Calculated properties

1. aqueous [Hg(C₃H₄N₂)(H₂O)₅]²⁺ ion, distorted octahedral, singlet, ligand bound by 1 ring N, protonated at ring N; ligand, in any protonation state: pyrazole: ωB97M-V/SMD//B3LYP-D4 with no outer waters intrinsic atomic orbital charge on Hg 1.49 e, intrinsic atomic orbital charge on the pyrazole ligand 0.18 e, mean intrinsic atomic orbital charge per water ligand 0.07 e, intrinsic atomic orbital charge on the most positive H 0.441 e
2. aqueous [Hg(NH₃)₄]²⁺ ion, tetrahedral, singlet: ωB97M-V/SMD//B3LYP-D4 with no outer waters intrinsic atomic orbital charge on Hg 1.42 e, mean intrinsic atomic orbital charge per ammonia ligand 0.15 e, intrinsic atomic orbital charge on the most positive H 0.345 e